Compound, Space group, System, Method, Remark, Result
α-cristobalite SiO2(101) with 4.9 single silanols per nm², -, "reaction O-Sb(NMe2)2* + O → O-Sb(NMe2)(NMeCH2)* + OH (hydrogen abstraction by a radical; following O-H* + Sb(NMe2)3 → O-Sb(NMe2)2* + HNMe2; the grafted Sb is bonded to one O of the surface), 1.63 nm² cell", r2SCAN+rVV10, not checked against measurements, reaction energy (from the separated reactants to the separated products) -0.66 eV
monoclinic hafnium dioxide, -, "phosphorus on the hafnium site (PHf), charge +1, P relaxed off the site", HSE06 (partly with r2SCAN force constants) + T-matrix, not checked against measurements; the defect's scattering is probably a little low; a charged defect's resonance can depend on the cell's size; the host's anharmonic force constants fit less well than usual, "lowest resonant phonon-scattering frequency (sharp or broad, from the scattering phase shifts) 2.2 THz"
"hydroxylated monoclinic ZrO2(-111), with 4.5 bridging OH per nm²", -, "B atom (bonded to 3 F, and to O of the surface) of intact adsorbed BF3, coverage 0.75 per nm²", r2SCAN+rVV10, a bond of the surface opens, shortest bond length B-F 1.37 Å; longest bond length B-F 1.45 Å; bond length B-O (to the surface) 1.43 Å; height above the adsorbate-free surface's top heavy atom 0.5 Å
"zinc–oxygen bond breaking in Zn(OH)(H2O)2–OGa(OH)2(H2O) on reaction with HCl in water (cluster model of an oxide of indium, gallium, zinc or tin, for example IGZO or ITO)", -, "3 further explicit waters, etchant at 1 mol/L, its parts already together, a path on which the metal first binds the new group", ωB97M-V/SMD//B3LYP-D4, "this method missed its lab check; includes the metal's uptake of water; the metal may hold too few waters; forms with a further bridge, which can be much lower, were left out", Gibbs energy of the reactant complex relative to the separated reactants (25 °C) -76.1 kJ/mol
bare (110)-oriented tantalum surface, -, "ordered monolayer of the phosphonic acid C6H7O3P (R-PO(OH)2 → RPO3* + H2, R = phenyl)", rev-vdW-DF2, this kind of calculation missed its lab check, "packing density with the lowest energy per molecule (out of 3.72, 4.35 and 5.21) 3.72 molecules/nm²"
bare silicon (111) in the adatom and rest-atom (2×2) reconstruction, -, "N atom (bonded to 2 C and Si, and to Si of the surface) of intact adsorbed SiMe3(NMe2), coverage 0.65 per nm²", PBEsol ΔSCF on r2SCAN+rVV10 geometries, "its lab check passed, but had no case like this; the real surface's full reconstruction is left out", "core-level N 1s binding energy (from the vacuum level of the adsorbate-free surface, calibrated to one measured line) 405.49 eV"
Zn_2 cluster on β-Si3N4(10-10) with 4.5 NH2 and 4.5 NH groups per nm², -, unreacted with the surface, rev-vdW-DF2, the same calculation in r2SCAN+rVV10 missed its lab check, energy of the heaped or upright form less the flat-lying form 0.14 eV
the second transition state in the aqueous cleavage of the Si-Ge bond of SiF3-Ge(GeH3)3 (a cluster model of SiGe) by F⁻, -, "3 further explicit waters, etchant at 1 mol/L, associative path; at this point: Si-O forms", ωB97M-V/SMD//B3LYP-D4, -, Si-Ge Wiberg bond order (bond to the leaving group) 0.82; intrinsic atomic orbital charge on the central Si 1.75 e; intrinsic atomic orbital charge on the leaving Ge -0.21 e; Si-O Wiberg bond order (forming bond) 0.11
a free-standing (001) film of 8 cation layers cut from polar orthorhombic (Pca21) Hf0.5Zr0.5O2, -, "polar axis c, Hf and Zr in alternate planes, with 1 × (OH⁻ added on the positive face and H⁺ added on the negative face) per 26 Å² cell", LDA on r2SCAN+rVV10 geometries, "not checked against measurements; rough, as the bare film leaves this phase", "energy change from the bare film (per pair of charges put on the faces, taking up H2O, negative if favorable) -1.386 eV"
In-Zn-O in the amorphous phase (In:Zn at. ratio 1:5), -, "H atom (neighbours Zn at 1.68 Å (which has 3 O), In at 2.34 Å (4 O), In at 2.38 Å (5 O); nearest O at 2.61 and 2.89 Å) at an O vacancy holding two H (charge +2; as one H on metal and a hydroxyl; the missing O was bonded to 2 In and 2 Zn; nearest metals Zn at 1.8 Å, In at 2.4 Å, In at 2.4 Å, Zn at 2.8 Å and Zn at 3.6 Å)", LAK on r2SCAN geometries, "such values missed their lab check, which had only other elements; a learned potential made the glass", quadrupole coupling C_Q of ²H 0.048 MHz; field-gradient asymmetry η 0.33
"homogeneous gas-phase reaction of the Sb(N(CH3)2)3 precursor with SiH4 (silylated product Sb(N(CH3)2)2(SiH3), byproduct HN(CH3)2)", -, -, PBE0-D3(BJ)//ωB97X-D3(BJ), not checked against measurements, "activation enthalpy at 298 K (from separated reactants, singlet path) 96.7 kJ/mol"
platinum, Fm-3m, Rh_Pt at the ISF on the (111) plane, DFT (r2SCAN), this method probably overstates the magnetism, magnetic moment of Rh (on the site nearest the fault plane) 0.88 μB; magnetic moment of Rh (far from the fault) 0.69 μB
bare amorphous Al2O3, -, "etch step CCl4(g) → CCl3 (near the surface, with no covalent bond to it) + Cl (on 1 Al), with the surface's Al-O formed, where the CCl3 is held as a cation (CCl4 breaking its C-Cl bond), 1.11 nm² cell", HSE06-D3(BJ)//r2SCAN+rVV10, one patch of a glass that a learned potential made, "computed gap of the thin slab with its surface states (before the step) 5.36 eV; highest occupied level of the slab (before the step, relative to vacuum) -8.05 eV; lowest unoccupied level of the slab (before the step, relative to vacuum) -2.69 eV; computed gap of the thin slab with its surface states (at the transition state) 2.36 eV; computed gap of the thin slab with its surface states (with the products adsorbed) 1.83 eV"
bare (111)-oriented aluminum surface, -, "surface Al atom (bonded to 9 Al, and to O of the adsorbate; level with the adsorbate-free surface's top heavy atom; one of 2 alike) beside reacted NO (split into N (on Al) and O (on Al)), coverage 0.91 per nm²", RPBE ΔSCF on r2SCAN+rVV10 geometries, "its lab check passed, but had no case like this; other products may be lower", "core-level Al 2p3/2 binding energy (from the Fermi level, calibrated to one measured line) 73.06 eV; core-level Al 2p3/2 binding-energy shift (relative to the substrate's own line) 0.42 eV"
the transition state of the gas-phase silylation Ni(dmap)2 + SiH2Cl2 → Ni(SiHCl2)(dmap) + Hdmap, -, "triplet path, step 1 of 2; Hdmap: 1-dimethylamino-2-propanol, dmap: 1-dimethylamino-2-propoxide", ωB97X-V, -, H-O distance (bond that the reaction forms) 1.30 Å; H-O Mayer bond order (bond that the reaction forms) 0.31
wurtzite gallium(III) nitride, P63mc, "calcium–phosphorus complex (CaGa–PN), net spin 0 μB at charge +1 and 1 μB at charge 0, in a metastable form at charge +1", DFT (r2SCAN), it has rearranged away from the named sites, mass-weighted displacement ΔQ between the charge states (+1/0) 13.06 amu^½ Å; largest displacement of an atom between the charge states (+1/0) 1.04 Å
AlN(10-10) passivated with one OH group per top-layer Al and one H atom per top-layer N, -, "reaction O-H* + AlMe3 → O-AlMe2* + CH4 (first ligand exchange), 0.93 nm² cell", HSE06-D3(BJ)//r2SCAN+rVV10, not checked against measurements, "adsorption energy before reaction (negative if bound) -1.50 eV; reaction energy (from the separated reactants to the separated products) -2.89 eV; reaction energy (from the separated reactants to the adsorbed products, before desorption) -3.04 eV; desorption energy of the gaseous product 0.15 eV"
aqueous-phase reaction of H2O with Si(SiH3)(OH)2-SiH3 (Si cluster model) that breaks the Si-Si bond, -, "6 further explicit waters, in pure water, associative path", LC-ωPBE-D3(BJ)/SMD//B3LYP-D4, this method missed its lab check, "Gibbs energy of the reactant complex relative to the separated reactants (25 °C) 10.0 kJ/mol; Gibbs energy of the first intermediate relative to the separated reactants (adduct, 25 °C) 77.8 kJ/mol; Gibbs energy of the second transition state relative to the separated reactants (Si-Si breaks, 25 °C) 92.6 kJ/mol; Gibbs energy of the second intermediate relative to the separated reactants (with the bond broken and a new group on the center, 25 °C) 75.2 kJ/mol; Gibbs energy of the third transition state relative to the separated reactants (H transfer, 25 °C) 73.2 kJ/mol; Gibbs energy of the product complex relative to the separated reactants (25 °C) -89.5 kJ/mol"
atomic Cu adsorbed on Al/Cu-terminated θ-CuAl2(101), -, -, optB88-vdW//rev-vdW-DF2, the same calculation in rev-vdW-DF2 missed its lab check, formation energy (against Cu(s)) 0.02 eV
amorphous In-Ga-Zn oxide (In:Ga:Zn = 2:1:1), -, "O atom (bonded to 3 In and 1 Zn; 3.19 Å from the defect) at an O vacancy with one H 3.1 Å away (charge -1; as H on metal; the missing O was bonded to 1 Ga and 2 Zn; the metals nearest to the vacant site are Zn at 1.6 Å, Ga at 1.6 Å, Zn at 2.2 Å, Zn at 2.6 Å and In at 3.3 Å)", DFT (r2SCAN), "not checked against measurements; a learned potential made the glass; the structure isn't a minimum in HSE06; it may ionize in a larger cell; metals trap two of the electrons, and in HSE06 such forms are almost never as stable as charge +1; without the cell's charged background, about 0.2 eV higher per unit of positive charge; with the core hole its sign may differ", initial-state O 1s binding-energy shift (relative to its element's mean in the defect-free film) -0.64 eV; initial-state O 1s binding-energy shift (relative to the same atom without the defect) -0.39 eV